Calculated properties

Within r2SCAN+D4, C2H6Hg2O6S2 in C2/c (at 4.5 GPa) is found to have an average electron effective mass of 0.67 m_e. Within TASK, monoclinic C12H8AgN5O3 in C2, monoclinic (remark: doubtful) is found to have an average electron effective mass of 3.00 m_e. In2Te2S3 in C2/m was studied in TASK, where its average electron effective mass equals 0.24 m_e. AgC2N3 in Pnma (+3% biaxial strain in the (001) plane) was studied in r2SCAN, where its average electron effective mass equals 0.70 m_e. Within PBEsol, monoclinic Pb6S2SeTe3 in C2/m, monoclinic (remark: doubtful) is found to have an average electron effective mass of 0.12 m_e. rhombohedral MgCd6S7 in R3m, rhombohedral (+1.5% (0001) biaxial strain) was studied in r2SCAN, where its average electron effective mass equals 0.17 m_e. trigonal La2Y3LuO9 in P3m1, trigonal was studied in AM05 (remark: doubtful), where its average electron effective mass equals 1.07 m_e. Within LDA, C6Al2Cl10N2Se4 in P-1 is found to have an average electron effective mass of 1.74 m_e. rhombohedral VS2H in R3m, rhombohedral (+1% strain applied along the [1-100] axis) was studied in r2SCAN+D3(BJ) (remark: doubtful), where its average electron effective mass equals 1.01 m_e. trigonal NaLiHfF6 in P312, trigonal was studied in PBEsol (remark: doubtful), where its average electron effective mass equals 0.61 m_e. rhombohedral Y2MnZrS6 in R3, rhombohedral was studied in r2SCAN, where its average electron effective mass equals 1.50 m_e. Within HSE06+D3(BJ), C4H6N6S3 in C2/c (remark: doubtful) is found to have an average electron effective mass of 4.76 m_e. triclinic C20H20S2 in P-1, triclinic (at a pressure of 2 GPa) was studied in r2SCAN+D3(BJ) (remark: doubtful), where its average electron effective mass equals 2.05 m_e. Within PBEsol, orthorhombic InCuPbS3 in Ama2, orthorhombic is found to have an average electron effective mass of 0.29 m_e. Within SCC-DFTB+LJ (tight binding), monoclinic C14H8N2 in P21, monoclinic (at a pressure of 1.5 GPa) (remark: doubtful: this method may have relaxed the cell to another structure than the given one) is found to have an average electron effective mass of 9.03 m_e. Within PBEsol, tetragonal AgCuHgSiS4 in I-4, tetragonal is found to have an average electron effective mass of 0.11 m_e. ilmenite-type zinc metagermanate in R-3, rhombohedral (sheared by +4.5% between the [1-100] and [0001] axes) was studied in LDA, where its average electron effective mass equals 0.24 m_e. Within HSE06, Na3LuCl6 in R3 is found to have an average electron effective mass of 0.41 m_e. Within PBEsol, monoclinic In2HfBr2I4 in C2/m, monoclinic (-3% (100) biaxial strain) (remark: doubtful) is found to have an average electron effective mass of 0.80 m_e. Within rev-vdW-DF2, rhombohedral silver cyanide (AgCN) in R3m, rhombohedral (+1% (11-20) biaxial strain, out-of-plane dimension fixed) is found to have an average electron effective mass of 0.66 m_e. Within PBEsol, tetragonal RbKSnCl6 in I-4, tetragonal is found to have an average electron effective mass of 0.56 m_e. Within r2SCAN+D3(BJ), triclinic Si3H10Cl2N2O4 in P-1, triclinic is found to have an average electron effective mass of 1.51 m_e. Within rev-vdW-DF2, tetragonal carbon diselenide (CSe2) in P42/mnm, tetragonal (sheared by +0.75% between the [110] and [001] axes) is found to have an average electron effective mass of 1.24 m_e. Within PBEsol+SOC, trigonal Na2LiRhH6 in P-3m1, trigonal is found to have an average electron effective mass of 0.56 m_e. Within r2SCAN+D4, In6TeSe2S3 in P3m1 is found to have an average electron effective mass of 0.15 m_e. 1T-platinum disulfide was studied in optB88-vdW, where its average electron effective mass equals 0.28 m_e. C6H8Cl2N2Pt in P2/c was studied in rVV10, where its average electron effective mass equals 1.51 m_e. Within rSCAN, orthorhombic CN in Pnnm, orthorhombic (remark: doubtful: the k-points may have missed a band edge, or a crossing of bands) is found to have an average electron effective mass of 0.94 m_e. Within r2SCAN+rVV10, monoclinic C2As2F12N2Te4 in P21/c, monoclinic (at a pressure of 2 GPa) is found to have an average electron effective mass of 1.52 m_e. Within HSEsol+SOC, tetragonal Na5PO4Te in P4/nmm, tetragonal is found to have an average electron effective mass of 0.37 m_e. CaSbAsO6 in P-31m was studied in OFR2, where its average electron effective mass equals 0.47 m_e. tetragonal Sc2VAsO8 in I-4, tetragonal (-1% strain applied along the [001] axis) was studied in TASK (remark: doubtful: the differences between the cells may be largely numerical noise or rounding), where its average electron effective mass equals 3.39 m_e.